With PBEsol, we obtain for Hf$_{0.5}$Zr$_{0.5}$O$_{2}$:Cr (Pca2₁, 18.8% cation-site substitution, 4.69% of O sites vacant for charge balance) (no applied stress, one quasirandom Hf$_{13}$Zr$_{13}$Cr$_{6}$O$_{61}$ supercell, single-domain homogeneous reversal, Pbcm-mediated, O crossing from one side of the cation planes to the other) (remark: not checked against measurements; an electronic state is unsure) a switching barrier of 192.0 meV per formula unit, an energy of the reversed state relative to the start, with the dopants left in place of 20.7 meV per formula unit and a spontaneous polarization (half the charge switched along c) of 80.9 μC/cm².